{"formula": "amorphous multicomponent oxide with In, Ga and Zn cations in a mole ratio of 3:2:1", "case": "Ga atom (bonded to 5 O at 1.86 to 2.09 Å), pristine, quenched model 1", "xc": "r²SCAN", "remark": "such values missed their lab check; a learned potential made the glass", "quadrupole coupling C_Q of ⁷¹Ga [MHz]": -11.6, "field-gradient asymmetry η": 0.22}
{"formula": "beta-silicon nitride", "case": "substitutional C impurity at the Si site paired with a substitutional O impurity at the N site, charge state 0, Cs symmetry", "xc": "RPBE at r²SCAN's lattice", "mean distance from C to 3 N neighbours (for the defect's C) [Å]": 1.455, "mean distance from O to 2 Si neighbours (for the defect's O) [Å]": 1.648}
{"formula": "Sr dopant on the Al sublattice at the (10-10)-plane 180° domain wall in wurtzite AlN", "case": "IDB* zigzag wall, q = -1, 93 Å² of wall per defect, wall kept planar as it moves", "xc": "r²SCAN+rVV10", "remark": "not checked against measurements", "barrier for the same area of wall without the defect [eV]": 3.109}
{"formula": "dissociation of adsorbed PF3 into PF2* and F* on Si-terminated NiSi2(111)", "xc": "harmonic transition-state theory on rev-vdW-DF2", "remark": "this method missed its lab check on barriers", "log10 of the forward rate constant in s⁻¹ (200 °C)": 4.8, "log10 of the forward rate constant in s⁻¹ (300 °C)": 6.1, "log10 of the forward rate constant in s⁻¹ (400 °C)": 7.1, "log10 of the backward rate constant in s⁻¹ (300 °C, per site at unit coverages)": -2.0, "log10 of the reaction probability per collision from the gas (300 °C)": -7.1}
{"formula": "amorphous In-Ga oxide (In:Ga = 2:1)", "case": "In atom (bonded to 4 O; to 5 O without the defect; 2.97 Å from the defect) at interstitial H (charge -1; as H on metal; nearest metals In at 1.9 Å, Ga at 2.4 Å, In at 2.6 Å, Ga at 2.9 Å and In at 3.0 Å)", "xc": "HSE06 on r²SCAN geometries", "remark": "such values missed their lab check, which had only other elements; a learned potential made the glass; usually not the lowest form at this charge", "quadrupole coupling C_Q of ¹¹⁵In [MHz]": -221}
{"formula": "amorphous Ga2O3", "case": "O atom (bonded to 3 Ga at 1.84 to 2.10 Å), pristine, quenched model 2", "xc": "HSE06 on r²SCAN geometries", "remark": "such values missed their lab check; a learned potential made the glass", "quadrupole coupling C_Q of ¹⁷O [MHz]": 3.93}
{"formula": "perovskite (SrTiO3)_8 containing 1 Sr-site La and 1 Ti-site Al", "case": "stress-free P1 structure, one SQS configuration, axes of the pseudocubic cell with a ≤ b ≤ c", "xc": "r²SCAN+rVV10", "remark": "not checked against measurements", "lattice constant a [Å]": 3.877, "lattice constant b [Å]": 3.884, "lattice constant c [Å]": 3.884, "volume per formula unit [Å³]": 58.48, "mean bond angle at the anions that join octahedra [degrees]": 171.6, "largest deviation of a cell angle from 90° [degrees]": 0.1}
{"formula": "aqueous conversion of [WO(O2)(OH)2(H2O)2] (distorted pentagonal bipyramidal, singlet, ligand bound by 2 O) to [WO(O2)(OH)2] (square pyramidal, singlet, ligand bound by 2 O)", "case": "balanced by liquid water; ligand, in any protonation state: peroxide", "xc": "LC-ωPBE-D3(BJ)/SMD//B3LYP-D4 with no outer waters", "remark": "not checked against measurements", "standard Gibbs energy change at 25 °C [kJ/mol]": 4.9}